DFT results

## trigonal lithium niobate, Ar interstitial
HSE06 results
shortest Ar–Li bond length, q = +3: 2.17 angstrom